At the r²SCAN+rVV10, from the optical spectrum level, tetragonal KLu2Te6 in P4mm, no. 99 shows a plasma energy of the free electrons of 5.78 eV.